Simulation summary

| formula | system | theory | remark | mean energy of the minority-spin W d level in the conduction band (above the valence band edge) [eV] | bottom of the minority-spin W d level in the conduction band (above the valence band edge) [eV] | top of the minority-spin W d level in the conduction band (above the valence band edge) [eV] | degree of filling of the minority-spin tungsten d impurity level lying in the conduction band [%] | share on W of the minority-spin W d level in the conduction band [%] |
|---|---|---|---|---|---|---|---|---|
| SnO2 (P42/mnm) with W on 6.25% of the Sn sites (1.7×10²¹ cm⁻³) | periodic array of neutral dopants, at the undoped r2SCAN lattice, no spin-orbit coupling | r2SCAN meta-GGA | not checked against measurements; dopant states pin the Fermi level, so the carrier count is an estimate | 4.13 | 3.68 | 4.51 | 0.0 | 64 |
| In2O3 (cubic, Ia-3) with 6.25% W occupancy of the In sublattice (1.9×10²¹ cm⁻³) | neutral impurity under periodic boundary conditions, site surrounded by 6 O, site-symmetry group 2, cell held at the undoped r2SCAN lattice, without spin-orbit coupling | r2SCAN meta-GGA | not checked against measurements; another form is close in energy, and other methods may prefer it | 4.97 | 4.33 | 5.69 | 0.0 | 52 |